Calculated properties

CoPt₂Pd (P4/mmm, No. 123) / GGA-PBEsol / lowest zone-center optical phonon frequency (negative if imaginary): 86.09 cm-1
MgAs₂O₆ (P4̄2₁m, No. 113) / GGA-PBEsol / lowest zone-center optical phonon frequency (negative if imaginary): 93.54 cm-1